Computed values

DFT (LDA) gives tin-site indium in AuSnSb₂ (No. 122) (substituted fraction x = 1/8) (remark: doubtful: it includes the strain energy of another functional's geometry) a ΔE_sub of 0.11 eV. DFT-HSE06 gives Te substituting for Sb in BaZn2Sb2 (I4/mmm) (1 in 10) (remark: doubtful: it includes the strain energy of another functional's geometry) a ΔE_sub of -0.31 eV. r2SCAN+D4 predicts that gallium-site aluminum in H₃GaNF₃ (No. 5) (substituted fraction x = 1/6) has a ΔE_sub of -3.53 eV. PET-OMat-S (machine-learned potential) predicts that Mo substituting for Nb in TiNbCN (I41md) (1 in 8) has a ΔE_sub of 1.28 eV. DFT-r2SCAN gives calcium-site gadolinium in cubic CaF₂ (substituted fraction x = 1/8) (remark: doubtful: it includes the strain energy of another functional's geometry) a ΔE_sub of 2.44 eV. PET-OMAD-S (machine-learned potential) predicts that iridium-site tantalum in CuAu-type NbIr (substituted fraction x = 1/16) has a ΔE_sub of 1.73 eV. DFT-PBEsol gives tungsten-site chromium in WRh₃ (No. 194) (substituted fraction x = 1/6) a ΔE_sub of 0.81 eV. DFT-HSE06 gives Sc substituting for Zr in Mg2ZrPt3 (P4/mmm) (1 in 4) (remark: doubtful: it includes the strain energy of another functional's geometry) a ΔE_sub of -0.55 eV.